First-principles data

CH3-precovered (7.1 nm⁻²), Al-terminated Al3Ti(110) with adsorbed Al(C2H5)3, 1.4 nm² cell by r2SCAN+rVV10//rev-vdW-DF2 (remark: the layer has a lower arrangement that the search missed; the search may have missed a lower arrangement of the layer; the layer is metastable; a rough estimate, and no saddle; the path's top lies elsewhere) → energy to press the molecule through the layer, relative to the gas 0.67 eV
adsorbed Si2H6 on dmap-precovered (1.9 nm⁻²) Ni/Si-terminated NiSi(111), 1.54 nm² cell, dmap: 1-dimethylamino-2-propoxide by optB88-vdW//rev-vdW-DF2 (remark: the layer has a lower arrangement that the search missed; a rough estimate, and no saddle) → energy to press the molecule through the layer, relative to the gas 0.58 eV
adsorbed Al(C2H5)3 on the aluminum-terminated (001) surface of θ-phase CuAl2 precovered by 8.2 chlorine atoms per square nanometer, 1.46 nm² cell by RPBE//rev-vdW-DF2 (remark: a rough estimate, and no saddle) → energy to press the molecule through the layer, relative to the gas 1.20 eV
SiH3N(CH3)2 adsorbed on Ni-terminated δ-Ni2Si(100) (axes b < a < c) precovered with 3.8 N(CH3)2 per nm², 1.05 nm² cell by optB88-vdW//rev-vdW-DF2 (remark: a rough estimate, and no saddle; the path's top lies elsewhere) → energy to press the molecule through the layer, relative to the gas 0.34 eV
C2H5-precovered (5.0 nm⁻²), Al-terminated RuAl(100) with adsorbed Ru(CO)5, 1.61 nm² cell by rev-vdW-DF2 (remark: a rough estimate, and no saddle) → energy to press the molecule through the layer, relative to the gas 0.87 eV